Computed values

Task: estimate the r2SCAN+rVV10 result for the band of the scissor of CH2 bonded to C and N (mixed with the antisymmetric deformation of CH3 bonded to C; the higher in wavenumber of 2 such; one mode per cell) at the reacting site before the step O-H* + (O)2Hf(NEtMe)2* → (O)3Hf(NEtMe)* + HNEtMe (earlier: Hf(NEtMe)4 binds at O-H and loses NEtMe as HNEtMe, then the grafted group loses NEtMe as HNEtMe to another O-H) on amorphous SiO2 with 4.1 OH per nm² (1.5 nm² cell) (remark: not checked against measurements; one small patch, and a learned potential made the glass).
Answer: infrared band strength per cell for out-of-plane polarisation 0.4 km/mol

Task: estimate the DFT-HSE06 result for a Ti–Si defect pair (Ti$_{\mathrm{Hf}}$–Si$_{\mathrm{Hf}}$) in ferroelectric orthorhombic hafnium(IV) oxide (charge +1, spin 1/2, about C1 symmetry, nucleus: Ti with 6 O at 1.84 to 2.24 Å, part of the defect, 5.13 Å from the atom with the most spin) (remark: transition-metal guests' couplings missed their lab check; a lower, rearranged state exists; the electron may be partly the host's own).
Answer: ⁴⁷Ti hyperfine matrix eigenvalue with the smallest absolute value 0.05 MHz, principal titanium-47 hyperfine parameter of intermediate magnitude 0.05 MHz, principal value of A(⁴⁷Ti) with the largest magnitude -0.06 MHz and core spin-polarisation contribution to the ⁴⁷Ti Fermi contact term -0.01 MHz